Computed values

| compound | space group | case | theory | V/N [Å³/atom] |
|---|---|---|---|---|
| GaAl₂As₃ | P3m1 | +0.8% isotropic strain within the (112̄0) plane | PBEsol | 23.2 |
| Ba₃OS₂ | P3̄m1 | - | r²SCAN | 28.6 |
| Ir₂Mg₃ | P3̄m1 | - | r²SCAN | 18.0 |
| CsSrBi | P4/nmm | - | r²SCAN | 50.6 |